| Compound | System | Functional | Remark | Thermochemical threshold energy at 0 K [eV] |
|---|---|---|---|---|
| the gas-phase dissociative electron attachment e⁻ + HfOBr → HfO⁻ + Br | - | r2SCAN-D4//ωB97X-D3(BJ) | not checked against measurements; includes a large, rough spin-orbit shift | 3.14 |
| gas-phase ion-pair formation e⁻ + Ru(dmbd)(CO)2 → Ru(CO)2⁻ + dmbd⁺ + e⁻ | dmbd: 2,3-dimethylbutadiene | B2GP-PLYP-D3(BJ)//ωB97X-D3(BJ) | not checked against measurements | 9.99 |
| the gas-phase dissociative electron attachment e⁻ + V(O)H3 → V(O)H2 + H⁻ | - | PBE0-D3(BJ)//ωB97X-D3(BJ) | not checked against measurements | 1.37 |
| the gas-phase ion-pair formation e⁻ + AlCl2(OH) → AlCl(OH)⁺ + Cl⁻ + e⁻ | - | ωB97M-V//ωB97X-D3(BJ) | not checked against measurements | 8.96 |
| capture of a free electron by vapor-phase Rh(SiH3)(CO)4 with dissociation to Rh(SiH3)(CO)3⁻ + CO | - | B2GP-PLYP-D3(BJ)//ωB97X-D3(BJ) | not checked against measurements | -0.81 |
| e + GeCl2Br → Br + GeCl2+ + 2e (dissociative ionization, gas phase) | - | PBE0-D3(BJ)//ωB97X-D3(BJ) | not checked against measurements | 11.54 |
| process InHCl(g) + e⁻ → InH(g) + Cl⁺(g) + 2e⁻ | - | ωB97M-V//ωB97X-D3(BJ) | not checked against measurements | 15.70 |
| gas-phase ion-pair formation e⁻ + Si(OMe)2(OtBu) → Si(OMe)2⁺ + OtBu⁻ + e⁻ | - | B2GP-PLYP-D3(BJ)//ωB97X-D3(BJ) | not checked against measurements | 9.56 |
| the gas-phase ion-pair formation e⁻ + PtCl2(CO) → PtCl(CO)⁺ + Cl⁻ + e⁻ | - | CCSD(T)//ωB97X-D3(BJ) | not checked against measurements | 8.78 |
| the gas-phase dissociative electron attachment e⁻ + HNiPr2 → NHiPr⁻ + iPr | parent molecule: diisopropylamine | r2SCAN-D4//ωB97X-D3(BJ) | not checked against measurements | 2.39 |
| reaction SnF2(NH2)2(g) + e⁻ → SnF(NH2)2⁻(g) + F(g) | - | PBE0-D3(BJ)//ωB97X-D3(BJ) | not checked against measurements | 2.26 |
| gas-phase ion-pair formation e⁻ + AlMe2(OtBu) → AlMe2⁺ + OtBu⁻ + e⁻ | - | ωB97M-V//ωB97X-D3(BJ) | not checked against measurements | 9.37 |